[MACE-MPA-0 (machine-learned potential)] NbRh5In4 in P4/mmm: softest optical mode frequency at q = 0 (negative if unstable) = 46.19 cm^-1
[r2SCAN] Ta2Ni9Al in P4/mmm, Mn substituting for Ta, 1 in 8 (remark: doubtful): electronic DOS in a window of about ±0.4 eV centered on the Fermi energy = 0.450 states/eV per atom
[optB88-vdW] Cs2PdH2 (001) surface in Pnnm, 8.1 Å thick layer (remark: doubtful: it includes the strain energy of another functional's geometry): surface energy = 0.30 J/m^2
[HSE06+D3(BJ)] ordered MoS0.5SeTe0.5 in P-6m2: calculated width of the largest electronic gap close to E_F = 0.525 eV, calculated occupied-unoccupied gap = 0.525 eV
[LDA] cubic KNbO3: isotropic aggregate V_P = 8.909 km/s, S-wave velocity of the polycrystalline material = 5.186 km/s, Debye temperature from elastic wave velocities = 739.6 K
[HISS] PdNi4 (100) surface in I4/mmm, 8.9 Å thick layer (remark: doubtful: the cells may be in different spin or electronic states, so their differences needn't come from the stated change): magnetic moment per atom = 0.76 μ_B/atom
[M08-SO] ordered In0.1Ga0.1Al0.8P0.8Sb0.2 in C2: calculated band-gap energy = 2.67 eV
[HSE06] HfPd2In (110) surface in P4/mmm, 4.7 Å thick layer: calculated band-gap energy = 0.00 eV [experiment: bulk HfPd2In (Heusler, Fm-3m): band gap = 0 eV (a metal, no gap)]
[LDA] Hf3SnSSe7 in P3m1, neutral antisite Sn on the Hf sublattice (site 3 of 3), 36-atom cell, chemical potentials of the pure elements (remark: doubtful: it includes the strain energy of another functional's geometry): defect formation enthalpy ΔH_f = 3.51 eV
[r²SCAN+rVV10] CoSiGe in F-43m: volume = 13.4 A^3/atom
[r2SCAN] Pt5Pd2Zn in Pbam: unit cell dimension a = 5.498 angstrom, unit-cell edge length b = 11.04 angstrom, length of lattice vector c = 3.935 angstrom
[SevenNet-l3i5 (machine-learned potential)] K2AgAuZrTe4 in C222: ΔH_f = -0.79 eV/atom
[r2SCAN] IrPtNi2Al4 in C2/m: electronic DOS in a window of about ±0.4 eV centered on the Fermi energy = 0.429 states/eV per atom
[PBEsol] La3Ni8Au in Cm: electronic DOS in a window of about ±0.4 eV centered on the Fermi energy = 0.657 states/eV per atom
[HSE06] PdPtGe (11-20) surface in P3m1, 4.1 Å thick layer (remark: doubtful): electronic DOS in a window of about ±0.2 eV centered on the Fermi energy = 0.422 states/eV per atom
[r²SCAN+SOC] Cu2ZnGeS3Te in Cm, neutral antisite Zn on the Te sublattice, 32-atom cell, chemical potentials of the pure elements (remark: doubtful: it includes the strain energy of another functional's geometry): defect formation enthalpy ΔH_f = 1.70 eV
[r²SCAN+rVV10] ordered MoS0.25Se0.75Te in P1: unit cell dimension a = 3.402 angstrom, unit-cell edge length b = 5.880 angstrom, length of lattice vector c = 14.08 angstrom
[HSE06] CaLa2Ag6 in P6/mmm, Zr substituting for La, 1 in 6: electronic DOS in a window of about ±0.4 eV centered on the Fermi energy = 0.581 states/eV per atom
[r2SCAN] AgInGa2 in P4/mmm, neutral antisite Ga on the Ag sublattice, supercell of 32 atoms: mean radial displacement of the defect's first coordination shell (positive outward) = 0.006 angstrom, maximum atomic displacement in the host lattice = 0.152 angstrom
[r²SCAN+SOC] Y2IrIn (110) surface in P4/mmm, 4.9 Å thick layer: calculated band-gap energy = 0.00 eV
[HSE06] La3RhAu (110) surface in Cmcm, 11.7 Å thick layer: calculated band-gap energy = 0.00 eV
[r2SCAN] Ni5Al3 in Cmmm: electronic DOS in a window of about ±0.4 eV centered on the Fermi energy = 0.444 states/eV per atom
[OFR2] VNi2Al in P4/mmm: electronic DOS in a window of about ±0.4 eV centered on the Fermi energy = 0.896 states/eV per atom
[HSE06] Pd3AuTe8 in C2/m, neutral antisite Au on the Pd sublattice (site 2 of 2), supercell of 36 atoms: electronic DOS in a window of about ±0.4 eV centered on the Fermi energy = 0.422 states/eV per atom
[HSE06+D3(BJ)] VSe2H in R3m, ultrathin sheet, N = 3 layers: calculated band-gap energy = 1.54 eV
[PET-OMAD-S (machine-learned potential)] Hf8Al4CN3 in P-3m1, neutral vacant N site (site 1 of 2), 48-atom cell, chemical potentials of the pure elements: defect formation enthalpy ΔH_f = 4.25 eV
[r²SCAN+D3(BJ)] Hf3Zn3N in Fd-3m, Pt substituting for Zn (6-fold site), 1 in 12 (remark: doubtful: it includes the strain energy of another functional's geometry): substitutional energy = -1.71 eV
[PBEsol] Fe2Ni5 in R-3m, (11-20) surface, 6.1 Å film: magnetic moment per atom = 1.28 μ_B/atom
[SevenNet-l3i5 (machine-learned potential)] Pd2TeSe6 in P-31m: C44 = 4.57 GPa, Poisson's ratio ν_H in the Hill approximation = 0.356, isotropic aggregate V_P = 2.328 km/s, S-wave velocity of the polycrystalline material = 1.101 km/s, Debye temperature from elastic wave velocities = 131.3 K
[r2SCAN] Hf5Zr2C7 in I4/mmm: unit cell dimension a = 3.297 angstrom, length of lattice vector c = 32.61 angstrom
[HSE06] ZrTi2N in Cmmm, neutral Ti vacancy, 36-atom cell: electronic DOS in a window of about ±0.4 eV centered on the Fermi energy = 0.483 states/eV per atom
[MACE-MPA-0 (machine-learned potential)] Ti4TaRu3Cu2 in Cm, neutral Ti-on-Ru antisite (next to 3 Ta and 5 Ti), 30-atom cell, from the pure elements: defect formation enthalpy ΔH_f = 1.20 eV